First-principles data

Calculations on Ba6Al2O9 (I4/m) with r2SCAN yield a magnetization M of 0.00 μB per atom.
With r2SCAN, we obtain for CdZn₂S₃ (Cmc2₁, #36) a calculated bandgap energy of 2.28 eV.
Calculations on ordered GaTe₀.₂₅Se₀.₇₅ (P6₃mc, #186) with r2SCAN+rVV10 yield a degree of elongation of the equilibrium particle shape of 1 and a Wulff area fraction of the main facet family of 74 %.
With r2SCAN, we obtain for the (100) surface of Ti₅TaC₃ (C2/m, #12) a surface formation energy of 2.10 J m⁻².